{"formula": "gas-phase ion-pair formation e⁻ + TiH(vinyl)3 → TiH(vinyl)2⁺ + C2H3⁻ + e⁻", "xc": "ωB97M-V//ωB97X-D3(BJ)", "remark": "not checked against measurements", "thermochemical threshold at 0 K [eV]": 8.84}